rhombohedral HfS2(0001) slab (R-3m), outermost layer S, subsurface Hf, S and S by r2SCAN+rVV10 => surface energy 0.14 J m⁻²
monoclinic V5Mo2(100) slab (C2/m), outermost layer half a plane of V, subsurface Mo, V and V by r2SCAN => surface energy 3.10 J m⁻²
orthorhombic CuSi2P3(100) slab (Imm2), outermost layer CuSi2P3, subsurface CuSi2P3 by r2SCAN => surface energy 0.90 J m⁻²
olivine-type Ca2GeS4(110) slab, outermost layer S, subsurface S by r2SCAN+rVV10 => surface energy 0.90 J m⁻²